{"formula": "rhombohedral Pd5Sn", "sg": "R32, #155", "xc": "DFT-HSE06", "density of states within about 0.4 eV of the Fermi level [states/eV per atom]": 0.435}
{"formula": "Co3Pt4Cu", "sg": "P4/mmm", "case": "(110) surface, 3.8 Å film", "xc": "DFT-PBEsol", "surface energy [J/m²]": 2.4}
{"formula": "rhombohedral ScBiTe3", "sg": "R3m, #160", "xc": "PET-OMAD-S+D3(BJ) (machine-learned potential)", "elastic constant C44 [GPa]": 38.98, "Poisson's ratio (Hill average)": 0.262}
{"formula": "Mg3Y3Au2Ga", "sg": "P-62m", "xc": "MACE-MPA-0 (machine-learned potential)", "elastic constant C44 [GPa]": 43.88, "Poisson's ratio (Hill average)": 0.323, "longitudinal speed of sound in a polycrystal [km/s]": 3.956, "transverse speed of sound in a polycrystal [km/s]": 2.023, "elastic Debye temperature [K]": 236.8}
{"formula": "hexagonal tungsten silicide", "sg": "P6222, #180", "case": "P_{Si}, 1 out of 18", "xc": "rev-vdW-DF2", "remark": "doubtful: it includes the strain energy of another functional's geometry", "substitution energy [eV]": 1.0}
{"formula": "orthorhombic manganese monoselenide", "sg": "Amm2, #38", "case": "Sb_{Se} (5-fold site), 1 out of 12", "xc": "DFT-HSE06", "remark": "doubtful: it includes the strain energy of another functional's geometry", "substitution energy [eV]": 2.7}
{"formula": "(0001) hexagonal Au2Bi3 surface", "sg": "P63/mmc, #194", "case": "13.3 Å thick film", "xc": "DFT-r2SCAN", "surface energy [J/m²]": 0.5}
{"formula": "orthorhombic Bi2Al4O9", "sg": "Pbam, #55", "case": "In_{Al} (6-fold site), 1 out of 8", "xc": "DFT-PBEsol", "substitution energy [eV]": 4.4}
{"formula": "monoclinic YZr5N6", "sg": "C2/m, #12", "xc": "DFT-PBEsol", "bulk modulus [GPa]": 252}
{"formula": "monoclinic Ca2PtGe2", "sg": "C2/m, #12", "case": "Sb_{Ge} (4-fold site), 1 out of 12", "xc": "DFT-HSE06", "density of states within about 0.4 eV of the Fermi level [states/eV per atom]": 0.305}
{"formula": "(010) monoclinic NiCu2Sn4 surface", "sg": "C2/m, #12", "case": "4.1 Å thick film", "xc": "HSE12", "calculated band gap [eV]": 0.0}
{"formula": "tetragonal NiCu6Al", "sg": "P4/mmm, #123", "case": "Ag_{Cu} (next to 2 Al, 8 Cu and 2 Ni), 1 out of 24", "xc": "DFT-HSE06", "density of states within about 0.4 eV of the Fermi level [states/eV per atom]": 0.280}